According to the RPA on a reaction (on r2SCAN's orbitals, with some energies from r2SCAN), Cu4FeS4 (I-42m) (remark: from its rivals) has a mean voltage with Li down to 0.05 V by the RPA of 1.56 V.
At the the RPA on a reaction (on r2SCAN's orbitals, with some energies from r2SCAN) level, YCuS2 (P3m1) (reaction: anode_Li) (remark: from its rivals) shows a mean voltage with Li down to 0.05 V by the RPA of 0.81 V.